Simulation summary

## free-standing (-101) slab of monoclinic (P21/c) ZrO2 with 5 cation layers, bare
r2SCAN+rVV10 results
remark: the same calculation in HSE06 missed its lab check; the k-mesh can miss a band edge
ionisation energy (from the bulk band edge, mean of both faces): 6.92 eV

## a free-standing (001) film of 2 cation layers cut from polar orthorhombic (Pca21) HfO2, polar axis c, with 2 H2O taken up on each face and 1 × (H⁺ taken off on the positive face and H⁺ added on the negative face) per 26 Å² cell
one-shot HSE06 on r2SCAN+rVV10 orbitals and geometries results
remark: this method missed its lab check; sensitive to the arrangement of H; the k-mesh can miss a band edge
ionisation energy (from the bulk band edge, polarization's positive face): 6.79 eV
ionisation energy (from the bulk band edge, polarization's negative face): 6.93 eV

## freestanding (101)-oriented tetragonal Hf0.5Zr0.5O2 (P42/nmc) thin film with a thickness of 5 cation layers, indexed on a 3.6 × 3.6 × 5.2 Å cell, Hf and Zr in alternate planes, 2×1 cell, bare
r2SCAN+rVV10 results
remark: the same calculation in HSE06 missed its lab check; the k-mesh can miss a band edge
ionisation energy (from the bulk band edge, mean of both faces): 7.64 eV